Simulation summary

Li2KAsI6 (space group R-3)
functional: PBE0
calculated smallest direct gap: 4.186 eV

MgZn3Hg2S6 (space group P1)
functional: PBEsol0
calculated smallest direct gap: 3.007 eV

HfTa3C3Si (space group R3m)
functional: r²SCAN+SOC
remark: doubtful: it includes the strain energy of another functional's geometry
E_f: -0.69 eV atom⁻¹

C2H6Cl5SeTa (space group Cmc2_1), at 1 GPa
functional: rVV10
remark: doubtful
average electron effective mass: 3.72 mₑ